Computed values

Task: estimate the HSE06 ΔSCF on r²SCAN+rVV10 geometries result for a surface Zn atom (bonded to 3 O, and to Cl of the adsorbate; 1.6 Å below the adsorbate-free surface's top heavy atom) beside intact adsorbed TaCl5 on InGaZnO4 (amorphous, bare surface) (0.86 nm⁻² coverage) (remark: its lab check passed, but had no case like this; one small patch, and a learned potential made the glass; partly dissociated, with a bond stretched by over 18%; a bond of the surface opens).
Answer: core-level Zn 2p3/2 binding-energy shift (relative to the substrate's own line) 0.22 eV

Q: What does PBEsol ΔSCF on r²SCAN+rVV10 geometries give for a Zn atom (in C2H5O3Zn; bonded to O, and to 2 O of the surface) of the adsorbed product of the step O-ZnEt* + O3 → O-Zn(OOOEt)* (earlier: ZnEt2 binds at O-H and loses Et as C2H6) on hydroxylated wurtzite ZnO(0001), with 5.6 bridging OH per nm² (coverage 0.92 per nm²) (remark: its lab check passed, but had no case like this; the slab has an unscreened polarization field; the slab's own field lowers the top's lines by roughly 0.2 eV against the substrate's; the product may have lower forms)?
A: The core-level Zn 2p3/2 binding-energy shift (relative to the substrate's own line) is 0.82 eV.